Crystal; Space group; System; Theory; Remark; ΔE_f [eV/atom]
SrCaMgP2; Cmc2_1, #36; -; LDA; doubtful: it includes the strain energy of another functional's geometry; -1.1
Ir4RhAl5; P4/mmm, #123; -; HSE06; doubtful: it includes the strain energy of another functional's geometry; -1.2
PdPt5CoAl2; Fmm2, #42; -; PBEsol; -; -0.6
Ca2AuGa; Fm-3m, #225; -; r²SCAN; -; -0.6
Rb2HfF6; P-3m1; -; LDA; doubtful: it includes the strain energy of another functional's geometry; -3.8
Fe2Co5Ni5; C2/m, #12; -; HSE06; doubtful: it includes the strain energy of another functional's geometry; -0.1
CuAu3In5Sn3; Cm, #8; -; PBEsol; -; -0.2
Sc2Pd2Ga; Immm, #71; -; BEEF-vdW; doubtful: it includes the strain energy of another functional's geometry; -0.7
PtNiCuRu; Imm2, #44; -; PBEsol; -; 0.1
Sn4PtS10; C2/m, #12; atomically thin sheet, 1L nanosheet; N12; doubtful: it includes the strain energy of another functional's geometry; -0.4
MgTiCuIn; P4mm, #99; -; r2SCAN+rVV10; -; -0.1
Y2ScZn; P4mm, #99; -; r2SCAN+SOC; doubtful: it includes the strain energy of another functional's geometry; -0.2
ordered ZnSn0.25Ge0.25Si0.5As2; P1, #1; -; MS1; doubtful: it includes the strain energy of another functional's geometry; -0.1
Zn2Sn2BiAsSb2; P1, #1; -; AM05; -; 0.1
Cs4IrS2O2; P-1, #2; -; r²SCAN; -; -1.2
Sr2Ag2ZrS5; C2/m, #12; -; optB88-vdW; -; -1.6